First-principles data

At the PET-MAD-S 1.6 (machine-learned potential) level, calcium sulphate (CaSO4) (F-43m) (+2% strain along [111], no Poisson relaxation) shows a strain energy of 1.949 meV per atom and a uniaxial stress σ (positive in tension) of 1.195 GPa.